Computed values

## antipolar o-ZrO2 (Pbca) with Ce substituted at 6.25% of the cation sites, epitaxially strained to the (111) plane of the polar phase at 0% biaxial strain, in its own lowest-energy orientation, single Zr30Ce2O64 SQS
r²SCAN+rVV10 results
remark: not checked against measurements
shortest edge of the pseudocubic cell: 5.073 Å
middle edge of the pseudocubic cell: 5.108 Å
longest edge of the pseudocubic cell: 5.279 Å

## Cl-terminated (-111) surface of monoclinic HfO2 with 9.2 Cl atoms per nm², reaction Hf* + 4 Cl* + 2 C2H6(g) → Hf vacancy + HfCl2(C2H5)2(g) + 2 HCl(g) at a top Hf atom (originally bonded to 4 O and 3 Cl), cell area 1.31 nm²
HSE06-D3(BJ)//r²SCAN+rVV10 results
remark: r2SCAN+rVV10 missed its lab check on which materials etch; includes the strain of a crowded layer; may include a rearrangement of the surface
overall reaction energy per atom removed: 6.21 eV

## gallium-doped tetragonal ZrO2 (space group P42/nmc) with Ga on 6.25% of its cation sites and compensating vacancies on 1.56% of its O sites, epitaxially strained to the (111) plane of the polar phase at 0% biaxial strain, in its own lowest-energy orientation, single Zr30Ga2O63 SQS
DFT-r2SCAN results
remark: the same calculation in r2SCAN+rVV10 missed its lab check
mean static permittivity (at fixed strain): 47.9
static permittivity normal to the film (at fixed strain, with its fourfold axis at about 55° to the film's normal): 44.6
lowest principal static permittivity (at fixed strain): 19.0
middle principal static permittivity (at fixed strain): 58.2
highest principal static permittivity (at fixed strain): 66.4

## near-interface regular Si-Si bond in SiO2 on Si(001), 0.2 Å into the amorphous SiO2 from interface 2, total charge 0, reaction: Si-Si + HCl → Si-Cl + H-Si
r²SCAN+rVV10 results
remark: one path at one site in one model; an end point may not be fully relaxed; more than one step, with one saddle converged; the path dips below its end; not checked against measurements
reverse barrier: 0.85 eV

## gas-phase reaction MgMe2 + NH3 → MgMe(NH2) + CH4
PBE0-D3(BJ) results
magnitude of the transition state's imaginary frequency: 1378 cm-1
N-H distance in the transition state (breaking bond): 1.320 Å
Mg-C distance in the transition state (breaking bond): 2.273 Å
C-H distance in the transition state (forming bond): 1.449 Å
Mg-N distance in the transition state (forming bond): 2.031 Å

## OH* → H* + O* on O-precovered Mo(110) (8.0 O atoms/nm²), A = 1.12 nm²
rev-vdW-DF2 results
remark: this method missed its lab check on clean surfaces' barriers; the layer rearranges into a higher form than its reference, and a lower one may exist
activation barrier from the adsorbed reactant: 1.12 eV
reverse activation barrier from the separately adsorbed products: 1.74 eV
energy of the transition state less that on the clean surface, both relative to the gas: 0.70 eV

## alpha-Al2O3 (R-3c), Cl on O's site next to interstitial H, charge 0, C1 symmetry, local vibrational mode: the 2nd highest of 3, a bend or wag of H across its bonds to Al and Al
DFT-r2SCAN results
share of the mode's kinetic energy (on the defect's H): 0.93
angle of the motion from the c axis (for the defect's H): 90 degrees

## gaseous ZnFI, name: fluoroiodozinc
r²SCAN-D4//ωB97X-D3(BJ) results
remark: not checked against measurements
adiabatic ionization energy: 10.13 eV
adiabatic electron affinity: 1.26 eV

## gas-phase reaction Pd(Me-amd)2 + H2O → Pd(OH)(Me-amd) + HMe-amd, Me-amd: N,N'-dimethylacetamidinato
transition-state theory on ωB97M-V//PBE0-D3(BJ) results
remark: not checked against measurements; the saddle lies below the separated products; the barrier from the reactants' complex may be much higher
log10 of the rate per molecule in s⁻¹ under 100 Pa of the co-reactant (200 °C): -4.8
log10 of the rate per molecule in s⁻¹ under 100 Pa of the co-reactant (300 °C): -2.2
log10 of the rate per molecule in s⁻¹ under 100 Pa of the co-reactant (400 °C): -0.4

## hcp Ru (11-21)[1-100] symmetrical tilt grain boundary containing Sc, occupying Ru lattice sites, 2.39 solutes per nm²
DFT-r2SCAN results
shortest Sc-Ru distance: 2.52 Å
Bader charge of the Sc solute: 1.48 e
expansion normal to the boundary, relative to the clean one: 0.05 Å

## gas-phase dissociation GeMe(NMe2) → Ge(NMe2) + CH3
PBE0-D3(BJ)//ωB97X-D3(BJ) results
remark: not checked against measurements
bond dissociation energy at 0 K: 2.64 eV

## a-InGaZnO4 at a low density of 5.53 g/cm³, O atom (bonded to 1 Ga and 2 Zn; 3.01 Å from the defect) at an O vacancy holding two H (charge 0; as two H on metals; the missing O was bonded to 1 Ga and 2 Zn; nearest metals Zn at 1.7 Å, Ga at 2.2 Å, Zn at 2.6 Å, Zn at 3.3 Å and Ga at 3.7 Å)
LAK on r²SCAN geometries results
remark: such values missed their lab check; a learned potential made the glass; includes a lasting rearrangement of the glass
quadrupole coupling C_Q of ¹⁷O: 4.76 MHz